{"compound": "Ta3Au on a BP(110) substrate", "method": "r2SCAN with HSE06 band edges", "remark": "this method failed its lab check", "electron Schottky barrier [eV]": 1.04, "hole Schottky barrier [eV]": 0.90}
{"compound": "MgY on a Si(110) substrate", "method": "r2SCAN with HSE06 band edges", "remark": "this method failed its lab check", "electron Schottky barrier [eV]": 0.43, "hole Schottky barrier [eV]": 0.69}
{"compound": "a-Er0.5Si0.5O1.07N0.46 deposited on GaN", "method": "r2SCAN with hybrid band edges", "remark": "a learned potential made the glass; this method failed a lab check: barrier for electrons; 4f levels left out", "electron tunneling barrier [eV]": 2.121}
{"compound": "P63/mmc La(0001) on I4/mmm Sr4P2O(001)", "method": "r2SCAN+rVV10 with HSE06 band edges", "remark": "this method failed a lab check: a barrier's change between two metals on one substrate", "electron Schottky barrier [eV]": 0.13, "hole Schottky barrier [eV]": 1.78}
{"compound": "cubic LaZn(110) contact to β-BaB2O4(11-20)", "method": "r2SCAN+rVV10 with HSE06 band edges", "remark": "this method failed a lab check: a barrier's change between two metals on one substrate", "electron Schottky barrier [eV]": 1.16, "hole Schottky barrier [eV]": 5.57}
{"compound": "YNi3 on an α-Ga2O3(0001) substrate", "method": "r2SCAN with HSE06 band edges", "remark": "this method failed its lab check", "electron Schottky barrier [eV]": -0.09, "hole Schottky barrier [eV]": 4.71}
{"compound": "P42/mnm IrO2(101) on Pmc21 AlInN2(110) [wurtzite (10-10)]", "method": "r2SCAN+rVV10 with HSE06 band edges", "remark": "this method failed a lab check: a barrier's change between two metals on one substrate", "electron Schottky barrier [eV]": 1.42, "hole Schottky barrier [eV]": 1.09}
{"compound": "ZrIr3 on a Ge(111) substrate", "method": "r2SCAN with HSE06 band edges", "remark": "this method failed its lab check", "electron Schottky barrier [eV]": 0.57, "hole Schottky barrier [eV]": 0.08}
{"compound": "TaPd3 on a ZnO(10-10) substrate", "method": "r2SCAN with HSE06 band edges", "remark": "this method failed its lab check", "electron Schottky barrier [eV]": -0.14, "hole Schottky barrier [eV]": 2.64}
{"compound": "Pnma TiSi(110) on Pbcn CaNb2O6(010)", "method": "r2SCAN+rVV10 with HSE06 band edges", "remark": "this method failed a lab check: a barrier's change between two metals on one substrate", "electron Schottky barrier [eV]": 1.08, "hole Schottky barrier [eV]": 4.20}
{"compound": "Ag(001)/Sc2O3(110)", "method": "r2SCAN+rVV10 with HSE06 band edges", "electron Schottky barrier [eV]": 2.39}
{"compound": "Zr2Si on Si(110), with segregated Er", "method": "r2SCAN with HSE06 band edges", "remark": "this method failed its lab check; 4f levels left out", "electron Schottky barrier [eV]": 0.26, "hole Schottky barrier [eV]": 0.86}
{"compound": "S-doped type-A CoSi2/Si(111) interface (S on Si site)", "system": "areal density 1.95 × 10¹⁴ cm⁻²", "method": "DFT-HSE06", "remark": "a nearly equal site gives another shift; a lone dopant may differ; an idealized interface; the same calculation in r2SCAN failed its lab check", "n-type SBH [eV]": 0.57, "ΦBp [eV]": 0.59}
{"compound": "cubic Ta3Al2C(110) contact to tetragonal AlGaAs2(100) [zincblende (110)]", "method": "r2SCAN+rVV10 with HSE06 band edges", "remark": "this method failed a lab check: a barrier's change between two metals on one substrate", "electron Schottky barrier [eV]": 0.92, "hole Schottky barrier [eV]": 0.83}
{"compound": "TiSi2(111) (Fddd) contact to monoclinic SrNb2O6(011)", "method": "r2SCAN+rVV10 with HSE06 band edges", "remark": "this method failed a lab check: a barrier's change between two metals on one substrate", "electron Schottky barrier [eV]": 0.52, "hole Schottky barrier [eV]": 3.99}
{"compound": "TiCu on an AlSb(001) substrate", "method": "r2SCAN with HSE06 band edges", "remark": "this method failed its lab check", "electron Schottky barrier [eV]": 0.84, "hole Schottky barrier [eV]": 0.73}
{"compound": "orthorhombic Pd2B(110) contact to hexagonal SrIn2P2(0001)", "method": "r2SCAN+rVV10 with HSE06 band edges", "remark": "this method failed a lab check: a barrier's change between two metals on one substrate", "electron Schottky barrier [eV]": 0.67, "hole Schottky barrier [eV]": 0.33}
{"compound": "V3B2 on Si(110)", "method": "r2SCAN with HSE06 band edges", "remark": "this method failed its lab check", "electron Schottky barrier [eV]": 0.54, "hole Schottky barrier [eV]": 0.57}
{"compound": "orthorhombic W2C(010) contact to orthorhombic BeSiN2(010)", "method": "r2SCAN+rVV10 with HSE06 band edges", "remark": "this method failed a lab check: a barrier's change between two metals on one substrate", "electron Schottky barrier [eV]": 2.97, "hole Schottky barrier [eV]": 3.53}
{"compound": "hexagonal AuSn(10-10) contact to hexagonal MoS2(0001)", "method": "r2SCAN+rVV10 with HSE06 band edges", "remark": "this method failed a lab check: a barrier's change between two metals on one substrate", "electron Schottky barrier [eV]": 0.44, "hole Schottky barrier [eV]": 1.01}
{"compound": "orthorhombic CaTi2O4(001) contact to ferroelectric orthorhombic HfO2(110)", "method": "r2SCAN+rVV10 with HSE06 band edges", "remark": "this method failed a lab check: a barrier's change between two metals on one substrate", "electron Schottky barrier [eV]": 1.39, "hole Schottky barrier [eV]": 4.65}
{"compound": "Nb(110)/CuAlO2(01−12)", "method": "r2SCAN+rVV10 with HSE06 band edges", "electron Schottky barrier [eV]": 1.93}
{"compound": "hexagonal Be(0001) contact to rock-salt MgO(100)", "method": "r2SCAN+rVV10 with HSE06 band edges", "remark": "this method failed a lab check: a barrier's change between two metals on one substrate", "electron Schottky barrier [eV]": 4.31, "hole Schottky barrier [eV]": 2.38}
{"compound": "P6422 TaSi2(0001) on R-3m BaTiF6(11-20)", "method": "r2SCAN+rVV10 with HSE06 band edges", "remark": "this method failed a lab check: a barrier's change between two metals on one substrate", "electron Schottky barrier [eV]": 0.57, "hole Schottky barrier [eV]": 6.07}
{"compound": "Ag on an AlGaSb2(110) substrate", "method": "r2SCAN with HSE06 band edges", "remark": "this method failed a lab check: a barrier's change between two contacts on one III–V crystal; this method failed a lab check: a barrier's change between two nitrides or other such compounds on Si or Ge", "electron Schottky barrier [eV]": 0.51, "hole Schottky barrier [eV]": 0.33}
{"compound": "NiAl on a Ga2AsP(001) substrate", "method": "r2SCAN with HSE06 band edges", "remark": "this method failed a lab check: a barrier's change between two contacts on one III–V crystal; this method failed a lab check: a barrier's change between two nitrides or other such compounds on Si or Ge", "electron Schottky barrier [eV]": 1.14, "hole Schottky barrier [eV]": 0.67}
{"compound": "Sc3CoC4 on a c-BN(001) substrate", "method": "r2SCAN with HSE06 band edges", "remark": "this method failed its lab check", "electron Schottky barrier [eV]": 3.19, "hole Schottky barrier [eV]": 2.59}
{"compound": "Tb on AlP(001)", "method": "r2SCAN with HSE06 band edges", "remark": "this method failed a lab check: a barrier's change between two contacts on one III–V crystal; this method failed a lab check: a barrier's change between two nitrides or other such compounds on Si or Ge; 4f levels left out", "electron Schottky barrier [eV]": 0.18, "hole Schottky barrier [eV]": 2.08}
{"compound": "L12 VRh3(100) contact to rock-salt MgO(100)", "method": "r2SCAN+rVV10 with HSE06 band edges", "remark": "this method failed a lab check: a barrier's change between two metals on one substrate", "electron Schottky barrier [eV]": 2.49, "hole Schottky barrier [eV]": 4.20}
{"compound": "hexagonal NbN(10-11) contact to rhombohedral MgAl2Se4(0001)", "method": "r2SCAN+rVV10 with HSE06 band edges", "remark": "this method failed a lab check: a barrier's change between two metals on one substrate", "electron Schottky barrier [eV]": 0.03, "hole Schottky barrier [eV]": 1.93}
{"compound": "a-Y0.6Al0.4O0.91N0.39 deposited on Si", "method": "r2SCAN with hybrid band edges", "remark": "a learned potential made the glass; this method failed its lab check", "electron tunneling barrier [eV]": 1.433, "hole tunneling barrier [eV]": 1.738}
{"compound": "monoclinic Nb2Se3(10-1) contact to cubic RuSi(100)", "method": "r2SCAN+rVV10 with HSE06 band edges", "remark": "this method failed a lab check: a barrier's change between two metals on one substrate", "electron Schottky barrier [eV]": 0.45, "hole Schottky barrier [eV]": 0.25}